r2SCAN with HSE06 band edges predicts that interstitial Cu in alpha-TeO2 in P41212 has an emission peak if radiative (hole capture at charge -1) of 2.06 eV.